DFT results

r²SCAN+rVV10 gives Ge₃Si₃C₄ (space group R3m) (at 4 GPa) a N(E) within ~0.2 eV of E_F of 0.198 states/eV per atom.
r²SCAN+D3(BJ) predicts that C₁₁H₂₀N₂O₃ (space group P1) (remark: doubtful: the cell isn't fully relaxed) has an E_form of -0.35 eV per atom.
AM05 predicts that Hf₂ZrMoN₂ (space group Amm2) (on the lattice of Hf2TiMoN2) has a N(E) within ~0.2 eV of E_F of 0.473 states/eV per atom.
DFT (LDA) gives methane (CH₄) (space group I4̄3m) (remark: doubtful: the pseudopotential, basis or grid may have caused an error) an atomic volume of 7.5 A^3/atom.
rMS-RPBEl gives WRuCu (space group I4mm) a N(E) within ~0.2 eV of E_F of 0.879 states/eV per atom and an average Fermi velocity of 2.220 10⁵ m/s.
DFT-PBEsol gives GeHfO₄ (space group Amm2) a Debye temperature from elastic constants of 215.0 K.
EAM (force field) predicts that Ti6CoCu (space group I4/mmm) has a G_Hill of 34.69 GPa, an isotropic Young's modulus in the Voigt–Reuss–Hill (VRH) scheme of 94.54 GPa, an elastic stiffness c11 of 182.7 GPa, an elastic stiffness c12 of 45.55 GPa, an elastic stiffness c13 of 112.4 GPa and an elastic stiffness c33 of 131.6 GPa.
SevenNet-l3i5 (machine-learned potential) predicts that ε-tetramanganese nitride has a longitudinal acoustic velocity (polycrystalline average) of 6.299 km s⁻¹, a v_t (polycrystal) of 3.440 km s⁻¹ and a Debye temperature from elastic constants of 521.7 K.